At the r2SCAN+rVV10 level, a neutral Se vacancy (site 2 of 6) in Pb6SnSSe6 (space group Cm) (42-atom cell) shows a calculated width of the largest electronic gap close to EF of 0.360 eV and a calculated energy of the lowest unoccupied state relative to the highest occupied state of 0.360 eV.
At the HSE06+D3(BJ) level, a Se_{S} center (site 4 of 4) in monoclinic TaS4 (space group C2/c, No. 15) (1-in-32 replacement) shows a calculated width of the largest electronic gap close to EF of 1.329 eV and a calculated energy of the lowest unoccupied state relative to the highest occupied state of 1.329 eV.
When undoped AgAlSnSe4 (tetragonal) is measured, the band gap is 1.85 eV. At the HSE06 hybrid DFT level, a P_{Se} center (next to 1 Ag, 2 Al and 1 Sn) in orthorhombic AgAlSnSe4 (space group Imma, No. 74) (1-in-16 replacement) shows a calculated width of the largest electronic gap close to EF of 0.404 eV and a calculated energy of the lowest unoccupied state relative to the highest occupied state of 0.000 eV.
According to HSE06 hybrid DFT, a N_{O} center (site 4 of 4) in monoclinic MgO8Cl2 (space group P2_1/c, No. 14) (1-in-32 replacement) has a calculated width of the largest electronic gap close to EF of 4.182 eV, a calculated energy of the lowest unoccupied state relative to the highest occupied state of 2.753 eV, a total magnetic moment per cell of 1 Bohr magnetons and a maximum local spin moment of 0.522 Bohr magnetons.